Calculated properties

Formula & System & Method & Remark & ΔE_B(Ga 2p) with respect to the pristine-film Ga average [eV] \\
\hline
a-InGaZnO4 model prepared by cooling at 270 K/ps & Ga atom (neighbours O at 1.83, 1.86, 1.89 and 1.91 Å; nearest metal Ga at 2.84 Å), quenched structure 7, no defects & HSE06 ΔSCF on r2SCAN geometries & not checked against measurements; a learned potential made the glass & 0.60 \\